## MgAl₂O₄ spinel, Mn at the Al position
DFT-r2SCAN results
distance from the Mn atom to its nearest neighbour, O (charge +1): 1.91 Å
displacement of the Mn atom from the lattice site (charge +1): 0.00 Å